{"formula": "titanium chromium aluminum nitride Ti4CrAlN2", "sg": "P-6m2", "case": "(11-20) face, film thickness 5.9 Å", "xc": "r2SCAN meta-GGA", "remark": "doubtful", "density of states within about 0.2 eV of the Fermi energy [states/eV per atom]": 0.513, "spin polarization around the Fermi energy [%]": 5.92, "maximum spin magnetic moment on a single atom [Bohr magnetons]": 3.547}
{"formula": "RuI3", "sg": "R-3", "case": "sheet, 5 layers", "xc": "r2SCAN+rVV10", "cleaving energy [J/m²]": 0.27}